Computed values

Task: estimate the hybrid DFT (HSE06) result for In4AlPAs4 (space group Imm2) (+2% uniaxial strain along [100]).
Answer: calculated minimum direct band gap 0.867 eV, strain-induced change in total energy 2.907 meV atom⁻¹ and uniaxial stress σ (positive in tension) 1.733 GPa